* MgSc₂SnN₄ [Pmm2], neutral vacant tin site, 32-atom cell, from the pure elements: PBEsol E_form 6.73 eV
* Ga₂AlAsTe₃ [Cm], (010) facet, 6.1 Å film: HSE06 E_vac − E_CBM 4.38 eV
* Ga3Al3P4As2 [Cm], neutral Al vacancy (next to 3 As and 1 P), 36-atom cell, from the pure elements: r2SCAN-L (remark: doubtful: it includes the strain energy of another functional's geometry) E_form 4.26 eV
* InGaSe3 [Cmc21]: r2SCAN+D3(BJ) m_h* (harmonic average over directions) 0.632 m_0
* Zr₂Ta₂AlC₃ [P3m1], neutral vacant aluminum site (next to 6 Al and 6 Zr), 48-atom cell, from the pure elements: OFR2 (remark: doubtful: it includes the strain energy of another functional's geometry) E_form 3.07 eV
* Mg2Nb2O7 [C2/m], (110) surface, 15.5 Å film: r2SCAN E_vac − E_CBM 4.13 eV
* Sc₈Si₃Te₄Se [R-3m], neutral tellurium-on-silicon antisite, 32-atom cell: r2SCAN mean outward NN displacement Δr around the defect 0.183 Å, maximum displacement of a host atom from its unrelaxed position 0.199 Å
* Ta₃W₃Mo [Cm], bismuth dopant on a tungsten site (site 1 of 3), 1 in 12: LDA (remark: doubtful: it includes the strain energy of another functional's geometry) ΔE_sub 3.39 eV
* chromium(III) phosphide (CrP) [P-6m2], sulfur dopant on a phosphorus site, 12.5% S: LAK density of states within about 0.4 eV of the Fermi energy 0.479 states/eV per atom
* Zn3GaO4 [I-42m], neutral Zn-on-Ga antisite, 32-atom cell: HISS density of states within about 0.4 eV of the Fermi energy 0.077 states/eV per atom
* RhAlCl₆, platinum dopant on a rhodium site in a sheet, 1 in 4: PBEsol E_vac − E_CBM 5.27 eV
* L12-ordered CoPt₃, niobium dopant on a cobalt site, 25% Nb: WC density of states within about 0.4 eV of the Fermi energy 1.285 states/eV per atom, spin polarisation in the vicinity of the Fermi level -45.37 %, net spin magnetisation per cell 8.527 μ_B, largest single-site spin moment (m_max) 2.016 μ_B
* Cd9Se3Te5S [P31m], close pair: HSE06 cell length a 7.773 Å, lattice parameter c 22.01 Å, minimum S–S separation 4.488 Å
* ZrIrSi [Pnma], (100) facet, 6.5 Å film: MACE-MPA-0 (machine-learned potential) surface energy per unit area 2.33 J m-2
* SrPd₄Si₄, (100) thin film, about 8 Å thick (on the ordered crystal's own axes), with Pt for the outermost Pd: r2SCAN calculated band gap 0.00 eV
* MnNi₂Al₃, (110) thin film, about 8 Å thick, with Ga for the outermost Al: LDA workfunction 4.90 eV
* ordered Mg₀.₅Cd₀.₅Te [C2/m], (010) facet, 4.2 Å film: PBEsol ionization potential 4.87 eV
* La₂AuZn₄Al₃ [P-4m2], neutral lanthanum-on-aluminum antisite (4-fold site), 30-atom cell: PBEsol density of states within about 0.4 eV of the Fermi energy 0.436 states/eV per atom
* Ni₅Al [P-62m], (10-10) facet, 11.2 Å film: HSE06 net magnetic moment μ 0.56 Bohr magnetons per atom
* K₂Sc₂As₂O [I4/mmm], neutral vacant arsenic site, 35-atom cell: r2SCAN mean outward NN displacement Δr around the defect 0.107 Å, maximum displacement of a host atom from its unrelaxed position 0.113 Å
* Au₂AgZn [R-3m], (11-20) facet, 8.6 Å film: PBEsol (remark: doubtful) density of states within about 0.2 eV of the Fermi energy 0.245 states/eV per atom
* FrRb₃Te₂ [P-4m2], neutral vacant tellurium site, 24-atom cell, from the pure elements: PET-MAD-S 1.6 (machine-learned potential) E_form 4.17 eV
* copper(II) tantalate (CuTa₂O₆) [P-1], (100) facet, 10.9 Å film: HSEsol (remark: not the ground state) largest single-site spin moment (m_max) 0.767 μ_B
* SrNiGe₂ [Cmmm], (100) facet, 6.2 Å film: MACE-MPA-0 (machine-learned potential) surface energy per unit area 0.82 J m-2
* ScSb₅Se₃Te₆ [Cm]: r2SCAN+D3(BJ) CBM effective mass 0.24 m_0
* discandium carbide (Sc₂C) [R-3m], (10-11) facet, 14.1 Å film: PBEsol density of states within about 0.2 eV of the Fermi energy 0.917 states/eV per atom
* Mg₅LaAg₄ [P4/mmm]: rev-vdW-DF2 density of states within about 0.4 eV of the Fermi energy 0.435 states/eV per atom
* Cs2Zn3S4 [Ibam], neutral S vacancy, 36-atom cell, from the pure elements: PBEsol E_form 3.12 eV
* Pb6S2SeTe3 [C2/m], (010) surface, 19.7 Å film: vdW-DF2 ionization potential 4.91 eV
* CoNiCuAl [F-43m], (110) facet, 4.0 Å film: PBEsol+DMFT long-time d-shell moment in the paramagnet (maximum over sites) 0.912 μ_B, max. instantaneous d moment 1.534 μ_B, mass enhancement factor 2.784
* rocksalt indium monoarsenide, neutral vacant arsenic site, 32-atom cell, As-rich: PBEsol (remark: doubtful) E_form -0.05 eV
* NbWCN [Cm], neutral oxygen interstitial defect, 24-atom cell, from the pure elements: r2SCAN E_form 3.43 eV